DFT results

orthorhombic plutonium ruthenium silicide PuRu₂Si₂ [#69] (under biaxial strain of +1.2% in the (001) plane) was studied in PBEsol (remark: not the ground state), where its density of states within about 0.4 eV of the Fermi level equals 1.752 states/eV per atom, its largest spin moment on one atom equals 4.883 μB, its energy relative to the unstrained cell equals 3.883 meV/atom and its mean in-plane stress, positive in tension equals 3.256 GPa.

cubic yttrium chromium oxide Y₃Cr₅O₁₂ [#230] was studied in PBEsol, where its density of states within about 0.4 eV of the Fermi level equals 0.390 states/eV per atom, its spin polarisation near the Fermi level equals 93.97 %, its shear modulus (Hill average) equals 25.02 GPa, its Young's modulus (Hill average) equals 71.35 GPa, its elastic constant C11 equals 178.3 GPa and its elastic constant C12 equals 152.1 GPa.

Within PBEsol, monoclinic BaVAs₂O₈ [#12] (10 GPa) is found to have a density of states within about 0.4 eV of the Fermi level of 0.208 states/eV per atom, a spin polarisation near the Fermi level of 95.70 % and a largest spin moment on one atom of 0.935 μB.

Within r2SCAN, orthorhombic Ag₂ZnGeSe₃Te [#38] is found to have a density of states within about 0.4 eV of the Fermi level of 0.240 states/eV per atom and an energy relative to the Cm order of 33.68 meV/atom.

trigonal GeIn₄STe₆ [#164] was studied in r2SCAN+rVV10, where its density of states within about 0.4 eV of the Fermi level equals 0.246 states/eV per atom.

Within r2SCAN, CoPtIr2Ge2Si6 [Pm] (-2% biaxial strain in the (001) plane) is found to have a density of states within about 0.4 eV of the Fermi level of 0.266 states/eV per atom, an energy relative to the unstrained cell of 5.107 meV/atom and a mean in-plane stress, positive in tension of -2.793 GPa.

Within MS-PBEl, TiSn2NbSe3S5 [Pm] is found to have a density of states within about 0.4 eV of the Fermi level of 0.235 states/eV per atom.

orthorhombic cerium copper hafnium nitride CeCuHf₂N₄ [#63] was studied in r2SCAN, where its density of states within about 0.4 eV of the Fermi level equals 0.295 states/eV per atom, its spin polarisation near the Fermi level equals 72.10 % and its largest spin moment on one atom equals 0.597 μB.

Within HSE12s, monoclinic GdScCu₄ intermetallic [#11] is found to have a density of states within about 0.4 eV of the Fermi level of 0.543 states/eV per atom, a spin polarisation near the Fermi level of 4.60 % and a largest spin moment on one atom of 7.215 μB.

Within SCAN+rVV10, rhombohedral Sb₃AsTe₃ [#166] (remark: doubtful) is found to have a density of states within about 0.4 eV of the Fermi level of 0.192 states/eV per atom.

Ni2GaSnAl [Cm] was studied in optB88-vdW, where its density of states within about 0.4 eV of the Fermi level equals 0.265 states/eV per atom.

orthorhombic MnFeCd intermetallic [#62] (lattice fixed to that of MnFeGa) was studied in r2SCAN, where its density of states within about 0.4 eV of the Fermi level equals 0.660 states/eV per atom, its spin polarisation near the Fermi level equals -47.48 % and its largest spin moment on one atom equals 3.653 μB.

Within r2SCAN, Ti3RuCoCu [I4/mmm] (I4/mmm order with 80% unlike pairs) is found to have a density of states within about 0.4 eV of the Fermi level of 0.752 states/eV per atom, a spin polarisation near the Fermi level of 19.63 % and a largest spin moment on one atom of 1.297 μB.

trigonal NbW₃S₇Se [#156] was studied in optB88-vdW, where its density of states within about 0.4 eV of the Fermi level equals 0.210 states/eV per atom.

trigonal Nb₂SSeTe₂ [#156] (under biaxial strain of +0.5% in the (0001) plane) was studied in SCAN+rVV10, where its density of states within about 0.4 eV of the Fermi level equals 0.726 states/eV per atom.

Within OFR2, Sn4P5N3 [R3] is found to have a density of states within about 0.4 eV of the Fermi level of 0.226 states/eV per atom.

ZrNbMo2S8 [P-6m2] was studied in vdW-DF3-opt1, where its density of states within about 0.4 eV of the Fermi level equals 0.322 states/eV per atom.

trigonal NiTi intermetallic [#147] ([0001] axis strained uniaxially by +1%) was studied in PBEsol, where its density of states within about 0.4 eV of the Fermi level equals 1.175 states/eV per atom, its energy relative to the unstrained cell equals 0.400 meV/atom and its uniaxial stress, positive in tension equals 0.964 GPa.

Within r2SCAN, hexagonal YRu₃AlSn intermetallic [#194] ((0001) biaxial strain, ε∥ = +3.6%, ε⊥ = 0) is found to have a density of states within about 0.4 eV of the Fermi level of 1.095 states/eV per atom, an energy relative to the unstrained cell of 45.40 meV/atom and a mean in-plane stress, positive in tension of 10.18 GPa.

CdSnSb2 [Pmn21] was studied in LDA, where its density of states within about 0.4 eV of the Fermi level equals 0.167 states/eV per atom.

Within HSE06, rhombohedral Mo₆Ru₇ intermetallic [#166] (lattice fixed to that of Mo₆Co₇) is found to have a density of states within about 0.4 eV of the Fermi level of 0.722 states/eV per atom.

Within r2SCAN, orthorhombic hafnium zirconium nickel germanide HfZr₂Ni₄Ge₄ [#71] ([100] axis strained uniaxially by -1%) is found to have a density of states within about 0.4 eV of the Fermi level of 0.406 states/eV per atom, an energy relative to the unstrained cell of 1.065 meV/atom and a uniaxial stress, positive in tension of -2.313 GPa.

Within PBEsol+SOC, La2Fe4RhB4 [Fmmm] is found to have a density of states within about 0.4 eV of the Fermi level of 0.728 states/eV per atom, a largest spin moment on one atom of 1.227 μB and a largest orbital moment on one atom, in size of 0.051 μB.

Within PBEsol, orthorhombic Ag₁₃In₃ intermetallic [#38] (+2% strain along [100], no Poisson relaxation) is found to have a density of states within about 0.4 eV of the Fermi level of 0.295 states/eV per atom, an energy relative to the unstrained cell of 3.229 meV/atom and a uniaxial stress, positive in tension of 2.454 GPa.

Within r2SCAN+rVV10, orthorhombic Ta₆W₅Nb intermetallic [#71] is found to have a density of states within about 0.4 eV of the Fermi level of 0.833 states/eV per atom.

CaLaLiIn [P42/mmc] was studied in PBEsol, where its density of states within about 0.4 eV of the Fermi level equals 0.791 states/eV per atom and its energy relative to the F-43m order equals 22.48 meV/atom.

tetragonal Rh₃Ni₃Ru₂Al₈ intermetallic [#123] (P4/mmm-ordered, unlike-pair fraction 83%) was studied in HSE06, where its density of states within about 0.4 eV of the Fermi level equals 0.271 states/eV per atom.

Within HSE12s, cubic tungsten palladium gallium sulfide W₄PdGaS₈ [#216] (remark: doubtful: the average over energy may be far from the value at the Fermi level itself, and can even change the other way) is found to have a density of states within about 0.4 eV of the Fermi level of 0.403 states/eV per atom.

CrCoPt6 [P4mm] (-2% biaxial strain in the (001) plane) was studied in PBEsol, where its density of states within about 0.4 eV of the Fermi level equals 1.285 states/eV per atom, its largest spin moment on one atom equals 2.579 μB and its mean in-plane stress, positive in tension equals -8.329 GPa.

Experiment gives MnAl (τ, P4/mmm) an ordered moment of 1.94 μB (for Mn). cubic MnAl intermetallic [#221] (moments aligned in the same direction) was studied in PBEsol+SOC, where its density of states within about 0.4 eV of the Fermi level equals 0.986 states/eV per atom, its largest spin moment on one atom equals 1.855 μB and its largest orbital moment on one atom, in size equals 0.038 μB.

Within r2SCAN, trigonal Ta₂MoSi₂C₅ [#156] (P3m1-ordered, unlike-pair fraction 43%) is found to have a density of states within about 0.4 eV of the Fermi level of 0.411 states/eV per atom.

Within r2SCAN, tetragonal Ti₂TaMo₅ intermetallic [#131] is found to have a density of states within about 0.4 eV of the Fermi level of 1.039 states/eV per atom and an energy relative to the I4/mmm order of 1.666 meV/atom.